Computed values

With LDA, we obtain for perovskite SrTiO3:Ba,Hf (2 Ba_Sr + 2 Hf_Ti per 8 f.u.) (single SQS, fully relaxed, space group Cc, pseudocubic a ≤ b ≤ c) (remark: not checked against measurements) an a of 3.926 angstrom, a b lattice parameter of 3.926 angstrom, a length of lattice vector c of 3.937 angstrom, a volume per f.u. of 60.67 Å3, an average M–X–M angle between connected octahedra of 167.5 deg and a maximum lattice angle deviation from 90° of 0.2 deg.
With LDA, we obtain for h-BN-like ZnO with 25% Cd substitution on the cation sublattice, layers constrained to be planar (in-plane lattice fixed to that of wurtzite (0001) at -3% biaxial strain, one Zn36Cd12O48 special quasirandom structure) (remark: not checked against measurements) a lattice constant a of 3.180 angstrom and a unit-cell dimension along the c axis of 5.641 angstrom.
With r²SCAN+rVV10, we obtain for a CaTiO3–CaHfO3 perovskite superlattice with (111) orientation (period of 1 + 1 cation planes, relaxed to zero stress, P21/c, pseudocubic frame with a ≤ b ≤ c) (remark: not checked against measurements) an a of 3.887 angstrom, a b lattice parameter of 3.899 angstrom, a length of lattice vector c of 3.899 angstrom, a volume per f.u. of 59.08 Å3, an average M–X–M angle between connected octahedra of 149.8 deg and a maximum lattice angle deviation from 90° of 1.5 deg.
With LDA, we obtain for h-BN-like AlN with 6.25% Zr and 2.08% compensating vacancies on the cation sublattice, constrained to be planar (in-plane lattice fixed to that of wurtzite (0001) at -2% biaxial strain, one Al44Zr3N48 special quasirandom structure) (remark: not checked against measurements) a lattice constant a of 3.071 angstrom and a unit-cell dimension along the c axis of 4.503 angstrom.